Calculated properties

[r²SCAN] CoSi2 [Fm-3m], off-center Ta_Co: relaxation volume in a 192-site supercell = 12.8 Å^3, distance from the point-defect atom to the closest silicon atom = 2.43 Å, off-center displacement of the Ta defect atom = 0.84 Å, QTAIM charge of the Ta defect atom = 0.71 e
[GGA-PBEsol] TaN [P-6m2], C randomly substituted for N, 5.9 per 100 lattice sites, or 12% of the N sites: shortest C–C distance = 2.87 Å, smallest separation between any carbon atom and its nearest nitrogen neighbour = 2.86 Å, smallest separation between any carbon atom and its nearest tantalum neighbour = 2.20 Å, shortest N–N distance = 2.85 Å, smallest separation between any nitrogen atom and its nearest tantalum neighbour = 2.19 Å, shortest Ta–Ta distance = 2.84 Å
[HSE] O vacancy near where SiO2 meets the (1-100) face of 4H-SiC, 4.6 Å into the amorphous SiO2 from interface 2, at a site bonded to 2 Si (remark: one site in one model; this method missed its lab check): U_eff (q = 0) = 1.29 eV, U_eff (q = -1) = 0.42 eV
[BEEF-vdW on rev-vdW-DF2 geometries] bare Co(0001), ordered monolayer of the phosphonic acid C8H19O3P (R-PO(OH)2 → RPO3* + H2, R = octyl), 4.76 molecules per nm², 1 per cell (remark: this kind of calculation missed its lab check; such changes were mostly too negative): work function shift ΔΦ on coating = -1.59 eV